{"compound": "Y4Bi2NbSbS14", "space_group": "C2/m", "method": "DFT-PBE", "mean distance from the S site to its first shell of neighbours [Å]": 2.663}
{"compound": "S4 Ti1 Zr1", "space_group": "#4", "method": "DFT-PBE", "mean distance from the S site to its first shell of neighbours [Å]": 2.567}